Computed values

A surface Mg atom (bonded to 5 O, and to Cl of the adsorbate; level with the adsorbate-free surface's top heavy atom) beside intact adsorbed SiMe3Cl on clean MgO(100) slab (θ = 0.71 nm⁻²) was studied in r2SCAN ΔSCF on r2SCAN+rVV10 geometries (remark: its lab check passed, but had no case like this; its calibration, in a metal, may not carry over; at best metastable, as a reacted form is lower), where its core-level Mg 2p3/2 binding energy (from the vacuum level of the adsorbate-free surface, calibrated to one measured line) equals 53.75 eV.